## NiP (Cmc21, #36), (110) face, spin-restricted
DFT-r2SCAN results
remark: perhaps lowered by a distortion
surface energy: 1.10 J/m²

## Pd4P5S3 (P21, #4)
DFT-r2SCAN results
energy of formation: -0.43 eV per atom

## Y13N15 (Cmmm, #65)
DFT-r2SCAN results
net moment: 0.00 μB per atom

## B9C2N9 (Cm)
DFT-HSE06 results
calculated band gap: 2.67 eV

## SrNb2O6 (Amm2)
DFT-r2SCAN results
density: 4.93 g/cm³
energy above competing phases: 40 meV/atom
cohesive energy: 6.61 eV/atom
experimental value: SrNb2O6 (monoclinic, P21/c): density = 5.11 g/cm³ (298 K)

## NbCoAl (Pnma, #62)
DFT-r2SCAN results
energy of formation: -0.24 eV per atom

## β-NaVO3
DFT-r2SCAN results
bulk modulus: 48 GPa

## Cs2GeTe2S (C2/m, #12)
DFT-HSE06 results
calculated least direct gap: 2.36 eV
calculated band gap with spin-orbit coupling: 2.24 eV

## Ba4Ga2O7 (P21/c, #14)
DFT-r2SCAN results
energy of formation: -2.66 eV per atom

## KMo4O6 (P4/mbm, #127), (100) face
DFT-PBEsol results
work function: 5.01 eV

## Be4AsPI2 (I-42m)
r2SCAN+rVV10 results
bulk modulus: 58 GPa

## Ni18ZnGa11Al6 (P-62m, #189)
DFT-r2SCAN results
energy of formation: -0.42 eV per atom

## Zr4C3O2 (R-3m)
DFT-r2SCAN results
bulk modulus: 221 GPa

## RbCeSnSe4 (P4/nbm)
DFT-r2SCAN results
shear modulus: 11 GPa
Young's modulus: 29 GPa

## Na2SiS3 (Cmc21, #36)
DFT-r2SCAN results
shear modulus: 13 GPa
Young's modulus: 34 GPa

## Ba9W7O27 (R-3m)
DFT-r2SCAN results
volume: 13.9 Å³ per atom